DFT results

We ran PBE on a nanosheet of In3SSb3Se2Te6 (remark: doubtful: it includes the strain energy of another functional's geometry) and found that its energy of mixing from InSbSeTe2 and InSbSTe2 as such sheets is -0.561 meV/atom.